Computed values

At the r2SCAN+SOC level, Ir2Pt (space group I4/mmm) shows an average volume per atom of 14.6 Å³ per atom.